First-principles data

According to rev-vdW-DF2, SiBrN(CH3)2* dissociation to N(CH3)2* and SiBr* on the silicon-terminated (021) surface of C49-phase TiSi2 (a < c < b setting) (remark: this method missed its lab check) has an activation energy from the adsorbed reactant of 0.27 eV. According to optB88-vdW//rev-vdW-DF2, the reaction Ru(C2H5)Cp(CO)2* → Ru(C2H5)(CO)2* + (Cp)* on Ru(0001) precovered with 1.9 (Cp) per nm² (1.59 nm² cell) (remark: the same calculation in rev-vdW-DF2 missed its lab check on clean surfaces' barriers; DFT didn't follow the whole path) has an activation energy from the adsorbed reactant of 0.97 eV and a TS energy vs. gas-phase reactant of -1.74 eV. According to rev-vdW-DF2, the reaction Si(CH3)3(OCH(CH2N(CH3)2)(CH3))* → dmap* + Si(CH3)3* on Ni(111) (dmap: 1-dimethylamino-2-propoxide) (remark: this method missed its lab check) has an activation energy from the adsorbed reactant of 1.39 eV and a TS energy vs. gas-phase reactant of -0.06 eV. At the rev-vdW-DF2 level, SiH3N(CH3)2(ads) → SiH2N(CH3)2(ads) + H(ads) on Si-terminated NiSi2(111), PF3-precovered at 1.7 nm⁻² (simulation cell of 1.15 nm² in the surface plane) (remark: this method missed its lab check on clean surfaces' barriers; an adsorbed state may be short-lived; the barrier may be too high, as the path starts above the reactants' lowest state; the saddle has no imaginary mode on a rigid slab) shows an activation energy from the adsorbed reactant of 0.55 eV. According to RPBE//rev-vdW-DF2, the elementary step SiH2CH3* + * → CH3* + SiH2* on Pt(111) (remark: the path may rise further; only an estimate, as no saddle converged; further bonds break past the saddle) has an activation energy from the adsorbed reactant of 0.00 eV. According to rev-vdW-DF2, the reaction acac* → CH3CCHC(CH3)O* + O* on Co/Si-terminated CoSi2(110) (acac: acetylacetonate) (remark: this method missed its lab check) has an activation energy from the adsorbed reactant of 0.56 eV. According to optB88-vdW//rev-vdW-DF2, the reaction MoH2Cp2* → MoH2(Cp)* + (Cp)* on Mo(110) precovered with 11.4 NH per nm² (simulation cell of 1.75 nm² in the surface plane) (remark: the same calculation in rev-vdW-DF2 missed its lab check on clean surfaces' barriers; it may split as it lands) has an activation energy from the adsorbed reactant of 1.92 eV. According to RPBE//rev-vdW-DF2, the elementary reaction cyclo[CH2CH2CH2CH2CH2]_ads → cyclo[CH2CH2CH2CH2CH]_ads + H_ads over Al/Cu-terminated eta2-CuAl(001) (axis setting b < c < a) (remark: the reactant is unbound in this method, so this means little) has an activation energy from the adsorbed reactant of 1.45 eV. According to RPBE//rev-vdW-DF2, the reaction SiBr2I2* → SiBr2I* + I* on Mo/Si-terminated tetragonal MoSi2(110) (remark: the barrier may be too low, as DFT didn't follow the whole path) has an activation energy from the adsorbed reactant of 0.27 eV and a TS energy vs. gas-phase reactant of -1.05 eV. According to rev-vdW-DF2, the reaction AlCl* → Al* + Cl* on Al/Cu-terminated θ-CuAl2(101) (remark: this method missed its lab check) has an activation energy from the adsorbed reactant of 0.39 eV and a TS energy vs. gas-phase reactant of -1.51 eV. According to optB88-vdW//rev-vdW-DF2, H elimination from adsorbed cyclo[C(CH)CCHCHCH] to adsorbed cyclo[C(CH)CCCHCH] plus adsorbed H on the Al-terminated Ni2Al3(10-11) surface (remark: the same calculation in rev-vdW-DF2 missed its lab check) has an activation energy from the adsorbed reactant of 1.28 eV. According to r2SCAN+rVV10//rev-vdW-DF2, the reaction Rh(hfac)(CO)2* → Rh(CO)2* + hfac* on Rh(111) precovered with 10.2 Si per nm² (1.57 nm² cell, hfac: hexafluoroacetylacetonate) (remark: the same calculation in rev-vdW-DF2 missed its lab check on clean surfaces' barriers; the surface itself rearranges; the slab's lower magnetic state isn't used) has an activation energy from the adsorbed reactant of 0.27 eV. At the optB88-vdW//rev-vdW-DF2 level, the reaction Ni(dmap)2* → Ni(dmap)* + dmap* on Ni/Si-terminated NiSi(111) precovered with 10.4 O per nm² (1.54 nm² cell, dmap: 1-dimethylamino-2-propoxide) (remark: the same calculation in rev-vdW-DF2 missed its lab check on clean surfaces' barriers; the surface itself rearranges; the layer rearranges into a lower form than its reference; an adsorbed state may be short-lived; the layer has a lower arrangement that the search missed; the barrier may be far too high, as the path may not begin at the reactant's lowest pose; counts from the reactant's rearranged layer; the top may be too high, as its layer is in a higher form than the reactant's; may include a further rebuilding of the surface; a lower path may have been missed) shows an activation energy from the adsorbed reactant of 1.56 eV. According to rev-vdW-DF2, *CH3OH → *CH2OH + *H on the Al/Ru-terminated RuAl(110) facet (remark: this method missed its lab check) has an activation energy from the adsorbed reactant of 0.65 eV and a TS energy vs. gas-phase reactant of -0.04 eV. At the optB88-vdW//rev-vdW-DF2 level, the reaction CH2OH* → CH2* + OH* on Ir(100) (remark: the same calculation in rev-vdW-DF2 missed its lab check) shows an activation energy from the adsorbed reactant of 0.61 eV. According to RPBE//rev-vdW-DF2, Me-amd* + SiH* formation from SiHN(C(CH3)(NCH3))(CH3)* on a (0001)-oriented Co surface (Me-amd: N,N'-dimethylacetamidinate) has an activation energy from the adsorbed reactant of 0.25 eV.